First-principles data

[r2SCAN+rVV10] VCuK2S4 (Fddd): average frequency weighted by the K partial VDOS = 105 cm-1, average frequency weighted by the Cu partial VDOS = 142 cm-1, average frequency weighted by the V partial VDOS = 320 cm-1, average frequency weighted by the S partial VDOS = 237 cm-1
[HSE06 + spin-orbit coupling] CoGeS (P2_1/c): Seebeck coefficient S of the undoped material at room temperature along the principal axis of lowest conductivity = 573 μV/K, Seebeck coefficient S of the undoped material at 600 K along the principal axis of lowest conductivity = 293 μV/K, Seebeck coefficient S of the undoped material at 900 K along the principal axis of lowest conductivity = 196 μV/K
[r2SCAN and r2SCAN+rVV10] BaI2 (P-62m) (remark: signs depend on the cell's orientation): ionic contribution to the Pockels coefficient r11 = 0.55 pm/V
[r2SCAN + spin-orbit coupling] L11 silver antimony ditelluride (remark: The undoped crystal's own electrons and holes change the coefficient by 10 μV/K or more up to 10²¹ per cm³ at 300 K, up to 10²¹ at 600 K and up to 10²¹ at 900 K, and the second set's often at heavier doping and lower temperature too. Those values hang on the overlap, and on giving electrons and holes the same relaxation time. r2SCAN can close a real gap. HSE06 gives these bands no gap): S_undoped(300 K) with DOS scattering = -13 μV/K, S_undoped(600 K) with DOS scattering = -27 μV/K, S_undoped(900 K) with DOS scattering = -30 μV/K
[r²SCAN] silver aluminum diselenide (P3m1): average frequency weighted by the Ag partial VDOS = 58 cm-1, average frequency weighted by the Al partial VDOS = 253 cm-1, average frequency weighted by the Se partial VDOS = 149 cm-1
[r²SCAN] Ba2Nb2TeO10 (Pbca): low-frequency dielectric constant = 16.0
[r²SCAN] hexagonal BaBr2 (P-62m): powder SHG coefficient = 0.56 pm/V, maximum SHG coefficient d for parallel pump and harmonic polarizations = 0.81 pm/V, Miller's ratio = 0.035 pm/V
[r²SCAN] Nb6Sr7O21 (R-3), Nb 3d, reference: niobium, in space group 229: BE relative to EF = 205.69 eV, core-level shift = 3.39 eV, initial-state shift = 3.21 eV, screening contribution to the core-level shift = 0.18 eV
[r2SCAN+rVV10] Zr2SeS3 (Pmn21): Zr a-axis RMS displacement at 298 K = 0.080 angstrom, root mean square displacement (RMSD) of Zr along the crystallographic b axis at 298 K = 0.084 angstrom, rms displacement of Zr along c at 298 K = 0.129 angstrom, Se a-axis RMS displacement at 298 K = 0.088 angstrom, root mean square displacement (RMSD) of Se along the crystallographic b axis at 298 K = 0.095 angstrom, rms displacement of Se along c at 298 K = 0.093 angstrom
[r²SCAN] Ag2NiGeS4 (P1): average on-site force constant of Ag = 47 N/m, average on-site force constant of Ni = 125 N/m, average on-site force constant of Ge = 230 N/m, average on-site force constant of S = 140 N/m
[r²SCAN] Ca(OH)Cl (P63mc) (remark: without LO-TO splitting): maximum zone-center phonon frequency (no LO-TO splitting) = 3752 cm-1
[HSE06 + spin-orbit coupling] NbTa2O7F (Cmmm), mobile holes (h⁺): Seebeck coefficient at room temperature and a carrier concentration of 1e+18 cm⁻³ = 666 μV/K, Seebeck coefficient at room temperature and a carrier concentration of 1e+19 cm⁻³ = 468 μV/K, Seebeck coefficient at room temperature and a carrier concentration of 1e+20 cm⁻³ = 278 μV/K, Seebeck coefficient at room temperature and a carrier concentration of 1e+21 cm⁻³ = 107 μV/K